Task: estimate the HSE06 on r2SCAN geometries result for an In atom (neighbours O at 2.09, 2.09, 2.20, 2.21, 2.24 and 2.33 Å; nearest metal Ga at 3.07 Å; 4.95 Å from the defect) at an O vacancy (charge +1; the missing O was bonded to 1 Ga and 2 Zn; nearest metals Zn at 1.6 Å, Ga at 1.8 Å, Zn at 2.4 Å, Zn at 2.6 Å and Ga at 2.8 Å) in amorphous In-Ga-Zn oxide (In:Ga:Zn = 1:3:6) (remark: a learned potential made the glass; this form is never the stable one in HSE06).
Answer: net s spin on the atom (in its PAW sphere) 0.001 electrons, net p spin on the atom (in its PAW sphere) 0.001 electrons and net d spin on the atom (in its PAW sphere) 0.001 electrons

Task: estimate the HSE06 on r2SCAN geometries result for an In atom (neighbours O at 2.07, 2.07, 2.08 and 2.15 Å; nearest metal In at 3.11 Å; 2.02 Å from the defect) at an O vacancy (charge +1; the missing O was bonded to 2 In and 2 Zn; nearest metals Zn at 2.0 Å, In at 2.0 Å, In at 2.1 Å, Zn at 2.2 Å and Zn at 3.1 Å) in amorphous oxide with a metal composition of In:Ga:Zn = 5:1:6 (remark: a learned potential made the glass; it may ionize in a larger cell; this form is never the stable one in HSE06).
Answer: net s spin on the atom (in its PAW sphere) 0.011 electrons, net p spin on the atom (in its PAW sphere) 0.008 electrons and net d spin on the atom (in its PAW sphere) 0.005 electrons

Q: What does LAK on r2SCAN geometries give for a Ga atom (neighbours O at 1.79, 1.81, 1.85 and 1.91 Å; nearest metal Zn at 2.78 Å; 3.56 Å from the defect) at an O vacancy (charge +1; the missing O was bonded to 2 Ga and 2 Zn; nearest metals Ga at 1.7 Å, Zn at 2.4 Å, Zn at 2.7 Å, Ga at 2.9 Å and Zn at 3.3 Å) in amorphous oxide of Ga and Zn in the atomic ratio 1:2 (remark: a learned potential made the glass; it may ionize in a larger cell; this form is never the stable one in HSE06)?
A: The net s spin on the atom (in its PAW sphere) is 0.001 electrons, the net p spin on the atom (in its PAW sphere) is 0.001 electrons and the net d spin on the atom (in its PAW sphere) is 0.001 electrons.

Task: estimate the LAK on r2SCAN geometries result for an In atom (neighbours O at 2.12, 2.15, 2.17, 2.20 and 2.25 Å; nearest metal Ga at 3.00 Å; 2.13 Å from the defect) at an O vacancy (charge +1; the missing O was bonded to 1 In, 1 Ga and 1 Zn; nearest metals Ga at 1.7 Å, In at 2.1 Å, Zn at 2.4 Å, In at 3.5 Å and In at 3.5 Å) in amorphous oxide with a metal composition of In:Ga:Zn = 1:1:4 (remark: a learned potential made the glass; it may ionize in a larger cell; this form is never the stable one in HSE06).
Answer: net s spin on the atom (in its PAW sphere) 0.019 electrons, net p spin on the atom (in its PAW sphere) 0.015 electrons and net d spin on the atom (in its PAW sphere) 0.005 electrons

Task: estimate the DFT-r2SCAN result for an O atom (neighbours Ga at 1.83 Å (which has 4 O), Ga at 1.90 Å (4 O), In at 2.16 Å (5 O); 2.46 Å from the defect) at an O vacancy (charge +1; the missing O was bonded to 1 In and 2 Ga; nearest metals Ga at 2.1 Å, In at 2.1 Å, Ga at 2.6 Å, Ga at 2.9 Å and Ga at 3.4 Å) in amorphous In-Ga oxide (In:Ga = 1:5) (remark: a learned potential made the glass; it may ionize in a larger cell; this form is never the stable one in HSE06).
Answer: net s spin on the atom (in its PAW sphere) 0.016 electrons and net p spin on the atom (in its PAW sphere) 0.038 electrons

Q: What does LAK on r2SCAN geometries give for an In atom (neighbours O at 2.12, 2.17, 2.20, 2.24, 2.26 and 2.34 Å; nearest metal Zn at 3.09 Å; 5.13 Å from the defect) at an O vacancy (charge +1; the missing O was bonded to 3 In; nearest metals In at 2.1 Å, In at 2.5 Å, In at 2.6 Å, In at 3.1 Å and In at 3.3 Å) in amorphous In-Zn oxide (In:Zn = 5:1) (remark: a learned potential made the glass; it may ionize in a larger cell; this form is never the stable one in HSE06)?
A: The net s spin on the atom (in its PAW sphere) is 0.008 electrons, the net p spin on the atom (in its PAW sphere) is 0.003 electrons and the net d spin on the atom (in its PAW sphere) is 0.000 electrons.

Q: What does LAK on r2SCAN geometries give for an O atom (neighbours Ga at 1.83 Å (which has 3 O), In at 2.13 Å (5 O), In at 2.15 Å (6 O); 2.91 Å from the defect) at an O vacancy (charge +1; the missing O was bonded to 2 Ga and 1 Zn; nearest metals Ga at 1.7 Å, Ga at 1.9 Å, Zn at 2.3 Å, Ga at 3.6 Å and In at 3.8 Å) in underdense amorphous InGaZnO₄ of density 4.75 g/cm³ (remark: a learned potential made the glass; this form is never the stable one in HSE06)?
A: The net s spin on the atom (in its PAW sphere) is 0.004 electrons and the net p spin on the atom (in its PAW sphere) is 0.062 electrons.

Q: What does DFT-r2SCAN give for an O atom (neighbours Zn at 1.94 Å (which has 4 O), Zn at 1.97 Å (4 O), In at 2.19 Å (5 O), In at 2.32 Å (6 O); 2.53 Å from the defect) at an O vacancy holding two H (charge +1; as two H on metals; the missing O was bonded to 1 In, 1 Ga and 2 Zn; nearest metals In at 1.8 Å, Zn at 2.2 Å, Zn at 2.2 Å, Ga at 2.3 Å and Zn at 3.5 Å) in amorphous In-Ga-Zn oxide (In:Ga:Zn = 2:1:1) (remark: a learned potential made the glass; the structure isn't a minimum in HSE06; this form is never the stable one in HSE06)?
A: The net s spin on the atom (in its PAW sphere) is 0.004 electrons and the net p spin on the atom (in its PAW sphere) is 0.126 electrons.

Q: What does LAK on r2SCAN geometries give for an O atom (neighbours In at 2.12 Å (which has 5 O), In at 2.14 Å (5 O), Zn at 2.14 Å (5 O), In at 2.23 Å (6 O); 3.18 Å from the defect) at an O vacancy (charge +1; the missing O was bonded to 1 In, 2 Ga and 1 Zn; nearest metals Ga at 1.8 Å, In at 1.9 Å, Ga at 2.5 Å, Zn at 2.6 Å and Ga at 3.8 Å) in amorphous oxide with a metal composition of In:Ga:Zn = 1:2:1 (remark: a learned potential made the glass; this form is never the stable one in HSE06)?
A: The net s spin on the atom (in its PAW sphere) is 0.003 electrons and the net p spin on the atom (in its PAW sphere) is 0.051 electrons.

Q: What does HSE06 on r2SCAN geometries give for an O atom (neighbours Ga at 1.79 Å (which has 4 O), Zn at 1.93 Å (4 O), Zn at 1.98 Å (5 O); 2.39 Å from the defect) at interstitial H (charge 0; as H on metal; nearest metals Zn at 1.7 Å, Ga at 1.9 Å, Ga at 2.6 Å, Zn at 2.8 Å and Ga at 3.4 Å) in amorphous oxide of Ga and Zn in the atomic ratio 2:1 (remark: a learned potential made the glass; the structure isn't a minimum in HSE06; this form is never the stable one in HSE06)?
A: The net s spin on the atom (in its PAW sphere) is 0.005 electrons and the net p spin on the atom (in its PAW sphere) is 0.065 electrons.

Q: What does LAK on r2SCAN geometries give for an In atom (neighbours O at 2.07, 2.16, 2.19, 2.27 and 2.32 Å; nearest metal Zn at 2.94 Å; 1.99 Å from the defect) at an O vacancy (charge +1; the missing O was bonded to 4 In; nearest metals In at 2.0 Å, In at 2.0 Å, In at 2.3 Å, In at 3.6 Å and In at 3.7 Å) in amorphous In-Ga-Zn oxide (In:Ga:Zn = 5:1:3) (remark: a learned potential made the glass; it may ionize in a larger cell; this form is never the stable one in HSE06)?
A: The net s spin on the atom (in its PAW sphere) is 0.041 electrons, the net p spin on the atom (in its PAW sphere) is 0.033 electrons and the net d spin on the atom (in its PAW sphere) is 0.006 electrons.

Task: estimate the DFT-r2SCAN result for an O atom (neighbours Ga at 1.88 Å (which has 4 O), Ga at 2.09 Å (3 O), Zn at 2.12 Å (5 O), In at 2.16 Å (4 O); 2.49 Å from the defect) at an O vacancy (charge +1; the missing O was bonded to 1 In and 2 Ga; nearest metals Ga at 1.7 Å, In at 2.1 Å, Ga at 2.3 Å, Ga at 3.2 Å and Ga at 3.7 Å) in amorphous In-Ga-Zn oxide (In:Ga:Zn = 2:3:1) (remark: a learned potential made the glass; this form is never the stable one in HSE06).
Answer: net s spin on the atom (in its PAW sphere) 0.007 electrons and net p spin on the atom (in its PAW sphere) 0.038 electrons

Q: What does HSE06 on r2SCAN geometries give for an In atom (neighbours O at 2.05, 2.11, 2.12, 2.15 and 2.28 Å; nearest metal Ga at 3.01 Å; 2.59 Å from the defect) at an O vacancy (charge +1; the missing O was bonded to 3 In and 1 Ga; nearest metals Ga at 1.9 Å, In at 2.3 Å, In at 2.6 Å, In at 2.6 Å and Ga at 3.2 Å) in amorphous oxide with a metal composition of In:Ga:Zn = 1:4:1 (remark: a learned potential made the glass; this form is never the stable one in HSE06)?
A: The net s spin on the atom (in its PAW sphere) is 0.005 electrons, the net p spin on the atom (in its PAW sphere) is 0.001 electrons and the net d spin on the atom (in its PAW sphere) is 0.001 electrons.

Q: What does LAK on r2SCAN geometries give for a Ga atom (neighbours O at 1.80, 1.85 and 1.87 Å; nearest metal Zn at 2.79 Å; 1.86 Å from the defect) with the most spin in its sphere at an O vacancy (charge +1; the missing O was bonded to 2 In, 1 Ga and 1 Zn; nearest metals Ga at 1.9 Å, In at 2.1 Å, Zn at 2.5 Å, In at 2.7 Å and Ga at 3.0 Å) in amorphous oxide with a metal composition of In:Ga:Zn = 1:1:2 (remark: a learned potential made the glass; this form is never the stable one in HSE06)?
A: The net s spin on the atom (in its PAW sphere) is 0.055 electrons, the net p spin on the atom (in its PAW sphere) is 0.069 electrons and the net d spin on the atom (in its PAW sphere) is 0.008 electrons.

Task: estimate the LAK on r2SCAN geometries result for an O atom (neighbours Ga at 1.86 Å (which has 3 O), Ga at 1.88 Å (4 O), Zn at 1.96 Å (4 O); 2.74 Å from the defect) at an O vacancy holding one H (charge 0; as H on metal; the missing O was bonded to 1 Ga and 3 Zn; nearest metals Zn at 1.4 Å, Ga at 1.8 Å, Ga at 3.2 Å, Zn at 3.4 Å and Ga at 3.6 Å) in amorphous oxide with a metal composition of In:Ga:Zn = 1:3:2 (remark: a learned potential made the glass; this form is never the stable one in HSE06).
Answer: net s spin on the atom (in its PAW sphere) 0.006 electrons and net p spin on the atom (in its PAW sphere) 0.057 electrons

Q: What does DFT-r2SCAN give for an H atom (neighbours Ga at 1.70 Å (which has 3 O), Zn at 1.70 Å (3 O); nearest O at 2.61 and 2.76 Å) at an O vacancy holding one H (charge 0; as H on metal; the missing O was bonded to 2 Ga and 2 Zn; nearest metals Zn at 1.9 Å, Ga at 2.1 Å, Ga at 2.1 Å, Zn at 2.3 Å and Zn at 3.2 Å) in amorphous Ga-Zn oxide (Ga:Zn = 1:1) (remark: a learned potential made the glass; this form is never the stable one in HSE06)?
A: The net s spin on the atom (in its PAW sphere) is 0.007 electrons.